Calculated properties

With HSE, we obtain for W(Al) in AlN (charge +2, spin 1/2, about Cs symmetry, nucleus: Al with 4 N at 1.87 to 1.96 Å, 3.23 Å from the atom with the most spin) (remark: the isotropic part lacks core polarization) an isotropic component of the aluminum-27 hyperfine interaction of 25.6 MHz and an axial part b of the aluminum-27 hyperfine interaction (A∥ = A_iso + 2b) of 2.87 MHz.
Calculations on Niᵢ in α-Al₂O₃ (R3̄c) (charge -1, spin 1/2, about C1 symmetry, nucleus: Al with 5 O at 1.83 to 2.07 Å and 1 Ni at 2.28 Å, 2.28 Å from the atom with the most spin) with HSE (remark: this charge is never the stable one; the isotropic part lacks core polarization) yield an isotropic component of the aluminum-27 hyperfine interaction of 456 MHz and an axial part b of the aluminum-27 hyperfine interaction (A∥ = A_iso + 2b) of 12.9 MHz.